otherwise H-covered Si(001)-2×1, reaction Ge2H6(g) → Ge2H5* + H* (dissociative adsorption) at the two atoms of one dimer (bare Ge and bare Ge), 2.36 nm² cell by rev-vdW-DF2//r2SCAN+rVV10 (remark: not checked against measurements) → adsorption energy prior to reaction, negative for binding -0.50 eV, reaction energy with the separated reactants as the zero of energy, to the product -1.81 eV
Co [Fm-3m], cleavage on the (100) plane, cut between atomic planes 1.73 Å apart by PBEsol → traction at a rigid opening displacement of 0.15 Å 18.5 GPa, traction at a rigid opening displacement of 0.3 Å 30.1 GPa, traction at a rigid opening displacement of 0.45 Å 36.5 GPa, traction at a rigid opening displacement of 0.6 Å 38.9 GPa, traction at a rigid opening displacement of 0.64 Å 39.0 GPa, traction at a rigid opening displacement of 0.8 Å 37.7 GPa
cubic Si [Fd-3m, No. 227], constant hydrostatic P = −2 GPa, (111)[11-2] shear, other σ<sub>ij</sub> relaxed, stress and strain referenced to the state under P alone by r2SCAN → τ<sub>true</sub>(γ = 42%) 9.51 GPa, τ<sub>true</sub>(γ = 45.5%) 9.35 GPa
zinc-blende AlAs, nickel substituting for aluminum, dopant-favourable growth limit, (Δμ_Ni, Δμ_Al) = (-0.36, -1.02) eV with respect to the elements by r2SCAN with HSE06 band edges (remark: an unsure finite-size correction; not checked against measurements) → energy of formation for net charge -3 with the electron chemical potential at the VBM 7.54 eV